DFT results

ZrTiGe2Si2 (C2), Al substituting for Si (14-fold site), 1 in 12 / r²SCAN / DOS near E_F (about ±0.4 eV): 0.355 states/eV per atom
cristobalite-type BAsO4 (#82), neutral boron-site vacancy, supercell size: 30 atoms / GGA-PBEsol / total spin moment per cell: 3 μB / largest on-site spin moment: 0.554 μB